Zn11CuTi (C2/m)
functional: DFT (r2SCAN)
mean atoms-in-molecules (AIM) basin volume for Ti: 13.2 Å3
mean atoms-in-molecules (AIM) basin volume for Cu: 13.1 Å3
mean atoms-in-molecules (AIM) basin volume for Zn: 14.3 Å3